DFT (PBEsol) run on planar-constrained hexagonal h-AlN with 8.33% of the cations replaced by Li and 8.33% by V, fully relaxed, single Al40Li4V4N48 SQS (remark: not checked against measurements) finished: unit-cell parameter a = 3.307 Å, unit-cell parameter c = 4.167 Å
PBE0-D3(BJ)/SMD//B3LYP-D4 with 12 explicit outer waters run on aqueous one-electron couple [TiF5(H2O)]⁻ + e⁻ ⇌ [TiF5(H2O)]²⁻ (remark: the method's mean absolute error on like measurements is 0.19 V) finished: E° vs SHE = -0.60 V
RPBE molecular dynamics run on Si(100)-(2×1), with one H on each dimer atom, after adding 2.5 HCl per nm², one impact of a neutral 25 eV Ar atom, incident along the normal, on a line that passes 0.89 Å from H 0.8 Å below the top and 0.40 Å from Si 2.1 Å below the top, slab at 0 K (remark: not checked against measurements; one trajectory, not a mean) finished: number of the slab's bonds left broken between the atoms that remain, after relaxing = 7, number of new bonds in the slab between the atoms that remain, after relaxing = 8
ωB97M-V/C-PCM//B3LYP-D4 run on aqueous cleavage of the Si-N bond of Si(OSiH3)3-NHSiH3 (a cluster model of silicon oxynitride) by HO2⁻ (keeping its O-O bond), 1 M etchant, 3 more waters treated explicitly, associative channel (remark: this method missed its lab check) finished: ΔG‡(TS1) vs. separated reactants (Si–O formation, 25 °C) = 23.0 kJ/mol, free-energy difference at 25 °C (first intermediate, an adduct, minus separated reactants) = -1.9 kJ/mol, ΔG(separated reactants → adduct Int2) at 25 °C = 30.7 kJ/mol, product-complex free energy at 25 °C, referenced to the free reactants = -17.1 kJ/mol
ωB97X-D3(BJ) run on transition state for gas-phase ligand exchange between PtCl2(CO)2 and GeH4 to give PtHCl(CO)2 and GeH3Cl, singlet channel, step 1 out of 2 finished: Pt-Cl bond length (bond that breaks during the reaction) = 2.43 Å, Pt–Cl Mayer BO (bond cleaved in the reaction) = 0.64, Ge-H bond length (bond that breaks during the reaction) = 1.75 Å, Ge–H Mayer BO (bond cleaved in the reaction) = 0.58, separation of the platinum and hydrogen atoms between which the reaction forms a bond = 1.71 Å, Mayer bond order of the Pt–H bond formed in the reaction = 0.37
transition-state theory on RPBE//r²SCAN+rVV10 run on hydroxylated (110) face of rutile SnO2 with 4.7 terminal OH and 4.7 bridging OH per nm², reaction O-H* + O-SnBr3* → (O)2SnBr2* + HBr (later ligand exchange; following O-H* + SnBr4 → O-SnBr3* + HBr; the grafted Sn is bonded to one O and one OH of the surface), in-plane supercell area 1.29 nm² (remark: r2SCAN+rVV10 missed its lab check on barriers; sensitive to the slab's thickness) finished: log10 of the rate constant in s⁻¹ at 100 °C = 0.1, log10 of the rate constant in s⁻¹ at 200 °C = 2.9, log10 of the rate constant in s⁻¹ at 300 °C = 4.8, log10 of the rate constant in s⁻¹ at 400 °C = 6.1
ωB97M-V/SMD//B3LYP-D4 run on HF2⁻-induced splitting of Si(OSiH3)F2-OSiH3 (SiO2 model cluster) at its Si–O bond under aqueous conditions, 1 further explicit water, etchant at 1 mol/L, associative path (remark: this method missed its lab check; with so few waters the barrier may be far off) finished: effective activation Gibbs energy at 25 °C (maximum rise above the lowest preceding minimum, reactants included) = 36.4 kJ/mol, common logarithm of the transition-state theory (TST) rate per bond per second in 1 molar etchant at 25 °C = 6.4, log k2 (Eyring, per bond, k2 in M⁻¹ s⁻¹, 25 °C, infinite dilution) = 6.6
RPBE on r²SCAN geometries run on interstitially incorporated Ge in amorphous W36Si14N50, relaxed from the largest voids, site-averaged (remark: not checked against measurements; a learned potential made the glass; the glass settled further at some sites) finished: solution energy referenced to bulk Ge = 0.80 eV
r²SCAN+rVV10 run on a free-standing (001) film of 10 cation layers cut from rutile (P42/mnm) TiO2, 2×2 cell, with 2 × (O replaced by 2 Cl) on each face per 84 Å² cell (remark: not checked against measurements) finished: ⟨d_bond⟩ in cation layer 1 from the surface (both faces averaged) = 1.936 Å, ⟨d_bond⟩ in cation layer 2 from the surface (both faces averaged) = 1.888 Å, ⟨d_bond⟩ in cation layer 3 from the surface (both faces averaged) = 1.941 Å, ⟨d_bond⟩ in cation layer 4 from the surface (both faces averaged) = 1.945 Å, ⟨d_bond⟩ in cation layer 5 from the surface (both faces averaged) = 1.948 Å
DD-PBE0 on HSE06 geometries run on wurtzite aluminum nitride, Mg_Al-Be_Al complex, charge 0, spin 1, about C1 symmetry, nucleus: Al with 4 N at 1.83 to 1.89 Å, 1.89 Å from the atom with the most spin (remark: the sign means little, as η is near 1) finished: ²⁷Al quadrupolar coupling constant = 5.21 MHz
r²SCAN-D4//ωB97X-D3(BJ) run on product-side complex along the gas-phase abstraction path from Ga(CH3)3 + NH2 to Ga(CH2)(CH3)2 + NH3, spin-1/2 state (remark: not checked against measurements) finished: ΔH(298 K) relative to separated reactants = -101.9 kJ/mol
r2SCAN meta-GGA run on amorphous In-Ga-Zn oxide (In:Ga:Zn = 5:1:3), O atom (bonded to 4 In at 2.14 to 2.21 Å), defect-free, quenched sample 5 (remark: such values missed their lab check; a learned potential made the glass) finished: NQCC C_Q for ¹⁷O = 2.44 MHz, quadrupolar asymmetry = 0.81
r2SCAN meta-GGA run on near-interface Ga dangling bond (3 × N back bonds) with OH added, SiO2 on polar GaN faces, d = 0.6 Å into GaN, interface 1: Ga-polar GaN(0001)/SiO2 (remark: one site in one model; the site was built around H, so may be tight; a lower structure may be missing; the passivant also bonds to other atoms; not checked against measurements) finished: passivation energy relative to molecular O2 and H2, EF at GaN mid-gap, negative when exothermic = -3.16 eV, reaction energy of passivation by H2O with 1/2 H2 released (negative if exothermic), EF at mid-gap of GaN = -0.68 eV
r²SCAN on HSE06 geometries run on ferroelectric orthorhombic hafnium oxide, N_O-F_O complex, charge -1, spin 1/2, on the O site with 3 Hf at a mean 2.10 Å and the O site with 4 Hf at a mean 2.18 Å, about C1 symmetry, nucleus: O with 4 Hf at 2.11 to 2.21 Å, 2.14 Å from the atom with the most spin (remark: this charge is never the stable one; the electron may be partly the host's own; in a test radical the isotropic part was over 25% off the all-electron value) finished: ¹⁷O Fermi contact term = -15.5 MHz, uniaxial hyperfine constant b of the oxygen-17 nucleus (A∥ = a + 2b) = -7.36 MHz
HSE06 hybrid DFT run on hexagonal lanthanum oxide [#164], Ge_La center, M_tot = 1 μ_B at q = -2, M_tot = 0 μ_B at q = -3 (remark: one charge is never the lowest (negative U); it has rearranged away from the named sites; the host also self-traps holes; such values missed their lab check) finished: 0 K emission peak width (FWHM) for capture of a VBM hole by the -3 charge state = 0.41 eV
RPBE at r²SCAN's lattice run on zinc-blende InP [F-43m], B on In's site next to interstitial H, charge +1, C3v symmetry, local vibrational mode: the highest of 10, mainly a stretch of P-H finished: harmonic wavenumber for a supercell of 64 lattice sites with single-k-point sampling = 2275 1/cm
DD-PBE0 on HSE06 geometries run on alpha-alumina [#167], Co_Al center, charge -1, spin 3/2, about C3 symmetry, nucleus: Al with 6 O at 1.83 to 2.02 Å, 2.78 Å from the atom with the most spin, mean of 3 alike finished: ²⁷Al quadrupolar coupling constant = 1.89 MHz, spin density integrated over the atom's Voronoi cell = -0.001 electrons
PBEsol + non-self-consistent spin-orbit coupling on rescaled r²SCAN geometries run on trigonal Pd2Al3 [#164], isolated 0.44 nm thick (10-10) slab, 4 atomic planes thick, aluminum outermost on each side finished: electronic density of states at the Fermi energy, N(EF) = 0.414 states/(eV atom)
collision-limit rate theory on r²SCAN-D4//ωB97X-D3(BJ) run on gas-phase ligand exchange ScCp2Cl + AlCl3 → ScCpCl2 + AlCpCl2 (remark: not checked against measurements; no saddle was found, and the real rate may be far lower; the pair may be trapped as a complex) finished: log10 of an upper limit on the rate constant (cm³ molecule⁻¹ s⁻¹) at 100 °C in the high-pressure limit = -14.7, log10 of an upper limit on the rate constant (cm³ molecule⁻¹ s⁻¹) at 200 °C in the high-pressure limit = -13.2, log10 of an upper limit on the rate constant (cm³ molecule⁻¹ s⁻¹) at 300 °C in the high-pressure limit = -12.3, log10 of an upper limit on the rate constant (cm³ molecule⁻¹ s⁻¹) at 400 °C in the high-pressure limit = -11.6
r2SCAN meta-GGA run on MgZn3Se4 [P-43m], Mo on Mg's site, an ordered alloy finished: shortest Mo–Se separation, defect charge -1 = 2.64 Å, displacement of Mo from the lattice site in charge state -1 = 0.09 Å
rev-vdW-DF2 run on β-Si3N4(0001) (NH2: 6.0 nm⁻², NH: 6.0 nm⁻²), band of the antisymmetric N-H stretch of NH2 bonded to Si (one mode per cell) at the reacting site after the step N-H* + HfCl4 → N-HfCl3* + HCl, 1.5 nm² per periodic cell (remark: the product may have lower forms) finished: average length of the stretching bonds = 1.018 Å
r2SCAN meta-GGA run on orthorhombic Hf0.5Zr0.5O2 MIM structure (W(001) electrodes, O excess of 6.0 atoms/nm²), added C atom (bonded to 4 W at 1.92 to 2.17 Å; in the electrode's outer plane that the polarization points towards) at C on O's site (in the electrode's outer plane that the polarization points towards) in a stack (remark: one small model of the interface; the stack has a lower, rebuilt form; atoms move off their sites) finished: net atomic charge of C from Bader analysis of the ground state = -1.45 e
DD-r²SCAN + one-dimensional multiphonon theory with HSE06 coupling run on alpha-quartz silica [#154], v_O-C_Si complex, M_tot = 1 μ_B at q = -1, M_tot = 0 μ_B at q = -2 (remark: it has rearranged away from the named sites; the repulsion is overstated; such values missed their lab check badly, and real capture can be far faster) finished: direct MPE electron capture cross section at 300 K (initial charge -1) = 1.1e-19 cm²
HSE06 on r²SCAN geometries run on rutile GeO2 (P42/mnm) with Mo on 4.17% of the Ge sites (1.5×10²¹ cm⁻³), periodic array of neutral dopants, at the undoped r2SCAN lattice, no spin-orbit coupling (remark: not checked against measurements) finished: centroid of the second-lowest minority-spin Mo d band in the conduction band, measured from the valence band maximum = 5.42 eV, band bottom of the second-lowest minority spin Mo d resonance in the conduction band relative to EV = 5.35 eV, top of the second-lowest minority-channel Mo d-like state in the conduction band above the VB edge = 5.50 eV, filling of the second minority-spin Mo d level counted up from the lowest, in the conduction band = 0.0 %, Mo weight of the second-lowest minority-spin Mo d state in the conduction band = 71 %
ωB97X-D3(BJ) run on the gas-phase oxidative addition Mo(EtCp)2 + SiH4 → MoH(EtCp)2(SiH3) finished: r(Si···H) in the product (cleaved bond) = 2.36 Å, Mayer bond index for the cleaved Si-H bond in the product = 0.08, Mo–Si internuclear separation for the product's new bond = 2.48 Å, Mayer bond order between the newly bonded Mo and Si atoms in the product = 0.90, Mo–H internuclear separation for the product's new bond = 1.68 Å, Mayer bond order between the newly bonded Mo and H atoms in the product = 0.76
LAK on r²SCAN geometries run on amorphous oxide with a metal composition of In:Ga:Zn = 2:1:3, In atom (neighbours O at 2.03, 2.05, 2.11 and 2.12 Å; nearest metal Zn at 3.15 Å; 2.53 Å from the defect) at interstitial H (charge +1; as a hydroxyl; nearest metals In at 2.5 Å, In at 2.7 Å, In at 2.8 Å, Zn at 2.9 Å and Zn at 3.1 Å) (remark: such values missed their lab check, which had only other elements; a learned potential made the glass) finished: ¹¹⁵In nuclear quadrupole coupling constant (C_Q) = -158 MHz, quadrupolar asymmetry = 0.64
HISS run on an O vacancy with added F near the interface of amorphous HfO2 on amorphous Al2O3, 5.0 Å into the amorphous Al2O3 from interface 1 (remark: one site in one model; not checked against measurements) finished: Eb(F) at EF = EC of a-HfO2 (vs. free F atom, Eb > 0 means bound) = 4.72 eV
HSE06 on r²SCAN geometries run on indium zinc oxide (amorphous, 1 In per 2 Zn), In atom (bonded to 5 O; 3.53 Å from the defect) at an O vacancy holding one H (charge +1; as H on metal; the missing O was bonded to 5 Zn; nearest metals Zn at 1.9 Å, Zn at 2.0 Å, Zn at 2.1 Å, Zn at 2.4 Å and Zn at 2.5 Å) (remark: such values missed their lab check, which had only other elements; a learned potential made the glass) finished: ¹¹⁵In nuclear quadrupole coupling constant (C_Q) = -116 MHz
transition-state theory on PBE0-D3(BJ) on r²SCAN+rVV10 geometries run on a-La2Si2O7, one triplet O2 molecule (remark: not checked against measurements; a learned potential made the glass; the search can miss sites where the gas takes an electron or reacts; uncertain by an order of magnitude or more; a real film may be far more permeable; in some cells one of the path's saddles is unconfirmed, so the barrier may be too low, or a lower path may be missing, or the barrier is only a lower bound for its path) finished: base-10 logarithm of the dilute-gas permeability P in mol/(m s Pa) at 25 °C, median across 5 cells = -53.4, base-10 logarithm of the dilute-gas permeability P in mol/(m s Pa) at 200 °C, median across 5 cells = -39.5, base-10 logarithm of the dilute-gas permeability P in mol/(m s Pa) at 400 °C, median across 5 cells = -32.4, base-10 logarithm of the dilute-gas permeability P in mol/(m s Pa) at 900 °C, median across 5 cells = -25.2
LAK with a full core hole on r²SCAN geometries run on amorphous phase of InGaZnO4 (3 K/ps quench), O atom (of a hydroxyl; neighbours Zn at 2.01 Å (which has 4 O), In at 2.28 Å (6 O), In at 2.30 Å (5 O); H at 0.987 Å; 0.99 Å from the defect) at interstitial H (charge +1; as a hydroxyl; nearest metals Zn at 2.4 Å, In at 2.6 Å, In at 2.7 Å, Zn at 2.9 Å and Zn at 3.0 Å) (remark: such values missed their lab check; a learned potential made the glass) finished: shift in the O K-edge absorption threshold with respect to the same atom without the defect = 2.20 eV, centre-of-gravity shift of the O K-edge absorption spectrum with respect to the same atom in the defect-free cell = 0.98 eV
r²SCAN with half a core hole run on amorphous oxide with a metal composition of In:Ga:Zn = 2:3:1, O atom (neighbours Ga at 1.84 Å (which has 4 O), In at 2.20 Å (6 O), In at 2.21 Å (5 O)), non-defective cell, melt-quench realization 6, spectrum broadened by 1 eV, photon energies calibrated using the experimental ZnO peak (remark: such values missed their lab check; a learned potential made the glass) finished: O K-edge onset energy (σ = 0.25 Mb) = 531.75 eV, centroid energy of the O K-edge absorption spectrum between 528 and 548 eV = 538.37 eV, energy position of peak 1 of 5 in the O K-edge X-ray absorption near-edge structure = 533.6 eV, energy of the 2nd of 5 maxima in the oxygen K-edge X-ray absorption spectrum = 536.8 eV, position of the 3rd of 5 oxygen K-edge X-ray absorption peaks = 539.5 eV, O K-edge XAS peak position (4th of 5 peaks) = 542.5 eV
PBEsol ΔSCF on r²SCAN+rVV10 geometries run on clean Cu(111), N atom (in CH3N; bonded to C, and to 3 Cu of the surface) of the adsorbed product of the step NMe2* → NMe* + CH3* (earlier: NMe2 is adsorbed alone), adsorbed at a surface density of 1.14 × 10¹⁴ per cm² (remark: its lab check passed, but had no case like this; the product may have lower forms) finished: N 1s binding energy (referenced to the Fermi level, calibrated to one measured line) = 396.82 eV